DFT results

MgTiN₂ (space group P2/c, monoclinic), (101̄) facet / r2SCAN meta-GGA / IP: 4.42 eV
BaZnCl₄ (space group Pnna, orthorhombic) / r2SCAN+rVV10 / maximum directional lattice thermal conductivity at 300 K from the Boltzmann transport equation with r2SCAN: 0.74 W/(m K)